Calculated properties

Formula; Space group; Method; Remark; Total energy with respect to the NaCl-type structure [meV/atom]
B3 magnesium selenide; -; DFT-PBEsol; -; 50.15
silver chloride; P6_3mc; MACE-MPA-0 (machine-learned potential); -; -25.28
lead(II) sulfide; P6_3/mmc; PET-OMAD-S (machine-learned potential); -; 53.97
LiI; P63/mmc; PBE+D3(BJ); doubtful: it includes the strain energy of another functional's geometry; -11.79